{"compound": "short-circuited capacitor of tetragonal P4mm PbTiO3(001) with Ni-terminated NiAl(001) electrodes", "system": "17 cation planes thick, ending in PbO, CsCl-type NiAl strained to fit the film, abrupt single-domain model, at the interface that the polarization points toward", "method": "r²SCAN+rVV10", "remark": "not checked against measurements", "surface density of contacts between the film's Pb and the electrode's Ni [per nm²]": 6.6, "shortest contact distance between film Pb and electrode Ni atoms [Å]": 2.51, "mean interfacial bond length between film Pb and electrode Ni [Å]": 2.51}